{"compound": "GaAlN2", "space_group": "R3m", "system": "+0.75% uniaxial strain along [11-20]", "method": "PBEsol", "strain energy per atom [meV per atom]": 0.550, "uniaxial stress (+ tensile, − compressive) [GPa]": 2.205}
{"compound": "high-temperature Ru2Ge3", "system": "+0.75% equibiaxial strain in (001)", "method": "LDA", "strain energy per atom [meV per atom]": 1.722, "average of the two in-plane principal stresses (tension taken as positive) [GPa]": 2.630}
{"compound": "ordered Hf0.75Ti0.25C", "space_group": "Pmmm", "system": "+1% equibiaxial strain in (001)", "method": "PET-OMAD-S (machine-learned potential)", "strain energy per atom [meV per atom]": 3.633, "average of the two in-plane principal stresses (tension taken as positive) [GPa]": 4.965}
{"compound": "CdHgSSe", "space_group": "R3m", "system": "-0.5% uniaxial strain along [0001]", "method": "PBEsol", "strain energy per atom [meV per atom]": 0.162, "uniaxial stress (+ tensile, − compressive) [GPa]": -0.310}
{"compound": "Sn5Si7", "space_group": "P3m1", "system": "-0.8% biaxial strain in the (10-10) plane", "method": "LDA", "strain energy per atom [meV per atom]": 1.484, "average of the two in-plane principal stresses (tension taken as positive) [GPa]": -1.111}
{"compound": "Cu2InGaO4", "space_group": "P-3m1", "system": "+2.4% biaxial strain in the (0001) plane", "method": "PBEsol", "strain energy per atom [meV per atom]": 8.456, "average of the two in-plane principal stresses (tension taken as positive) [GPa]": 4.688}
{"compound": "TiTaCo6", "space_group": "P4/mmm", "system": "+3.6% uniaxial strain along [100]", "method": "EAM (force field)", "strain energy per atom [meV per atom]": 5.201, "uniaxial stress (+ tensile, − compressive) [GPa]": 3.770}
{"compound": "Mg2SnGeO6", "space_group": "R3", "system": "+2.25% shear strain between [0001] and [11-20]", "method": "PBE", "strain energy per atom [meV per atom]": 1.146, "shear stress τ [GPa]": 1.500}
{"compound": "rutile SnO2", "space_group": "P4_2/mnm", "system": "+2% equibiaxial strain in (001)", "method": "PBE", "strain energy per atom [meV per atom]": 7.349, "average of the two in-plane principal stresses (tension taken as positive) [GPa]": 4.805}
{"compound": "ordered ZnS0.5Se0.5", "space_group": "P3m1", "system": "-1.2% equibiaxial strain in (0001)", "method": "Stillinger-Weber (force field)", "strain energy per atom [meV per atom]": 2.673, "average of the two in-plane principal stresses (tension taken as positive) [GPa]": -1.712}
{"compound": "zinc-blende ZnS", "space_group": "F-43m", "system": "-2% biaxial strain in the (111) plane", "method": "PET-OMAD-S+D3(BJ) (machine-learned potential)", "strain energy per atom [meV per atom]": 7.601, "average of the two in-plane principal stresses (tension taken as positive) [GPa]": -3.346}
{"compound": "Bi3InS3Se3", "space_group": "R3m", "system": "+2% biaxial strain in the (001) plane", "method": "PET-MAD-S 1.6+D3(BJ) (machine-learned potential)", "strain energy per atom [meV per atom]": 5.779, "average of the two in-plane principal stresses (tension taken as positive) [GPa]": 1.717}
{"compound": "Ga3Al3As5Sb", "space_group": "P3m1", "system": "under biaxial strain of +3% in the (10-10) plane, other dimensions fixed", "method": "GFN1-xTB (tight binding)", "strain energy per atom [meV per atom]": 17.28, "average of the two in-plane principal stresses (tension taken as positive) [GPa]": 3.660}
{"compound": "Cd2ZnTe3", "space_group": "Cmc2_1", "system": "under biaxial strain of +2% in the (010) plane, other dimensions fixed", "method": "PBEsol", "remark": "doubtful", "strain energy per atom [meV per atom]": 6.960}
{"compound": "HfZrCN", "space_group": "R3m", "system": "-2% equibiaxial strain in (0001)", "method": "PET-OMAD-S (machine-learned potential)", "strain energy per atom [meV per atom]": 14.05, "average of the two in-plane principal stresses (tension taken as positive) [GPa]": -9.599}
{"compound": "GaAl2N3", "space_group": "Immm", "system": "+1% equibiaxial strain in (001)", "method": "SevenNet-l3i5+D3(BJ) (machine-learned potential)", "strain energy per atom [meV per atom]": 3.053, "average of the two in-plane principal stresses (tension taken as positive) [GPa]": 5.581}
{"compound": "ordered ZrSe1.5S0.5", "system": "nanosheet, ε_biax = -1.5% in plane", "method": "PBEsol", "strain energy per atom [meV per atom]": 5.003, "average in-plane stress (tensile positive) [N/m]": -1.341}
{"compound": "Al3AsSb2", "space_group": "P3m1", "system": "-3% biaxial strain in the (11-20) plane", "method": "PBE", "strain energy per atom [meV per atom]": 18.41, "average of the two in-plane principal stresses (tension taken as positive) [GPa]": -3.546}
{"compound": "TaNbV", "space_group": "Imma", "system": "under biaxial strain of -2.25% in the (001) plane, other dimensions fixed", "method": "PET-OMat-S (machine-learned potential)", "strain energy per atom [meV per atom]": 22.19, "average of the two in-plane principal stresses (tension taken as positive) [GPa]": -9.819}
{"compound": "BaCaAl7Ga", "space_group": "P2", "system": "-2% equibiaxial strain in (010)", "method": "PBE", "strain energy per atom [meV per atom]": 6.024, "average of the two in-plane principal stresses (tension taken as positive) [GPa]": -2.174}
{"compound": "Na2ZnHfO4", "space_group": "C2/m", "system": "+2.4% shear strain between [010] and [100]", "method": "r2SCAN", "strain energy per atom [meV per atom]": 1.010, "shear stress τ [GPa]": 1.170}
{"compound": "BO2N", "system": "nanosheet, in-plane uniaxial ε = -0.5%, ⊥ shortest lattice translation", "method": "rev-vdW-DF2", "strain energy per atom [meV per atom]": 0.181, "uniaxial membrane stress (negative in compression) [N/m]": -0.699}
{"compound": "C15 ZrMo2", "space_group": "Fd-3m", "system": "+1.6% uniaxial strain along [110], other dimensions held", "method": "PET-OMAD-S (machine-learned potential)", "strain energy per atom [meV per atom]": 3.160, "uniaxial stress (+ tensile, − compressive) [GPa]": 3.539}
{"compound": "CoCuSi2", "space_group": "Pmc2_1", "system": "under biaxial strain of +2.25% in the (001) plane, other dimensions fixed", "method": "PBEsol", "remark": "doubtful", "strain energy per atom [meV per atom]": 12.86}